DFT results

Task: estimate the PET-OMat-S (machine-learned potential) result for the Co2RhIr(100) surface in I-4m2 (3.6 Å thick film).
Answer: surface energy 2.44 J/m²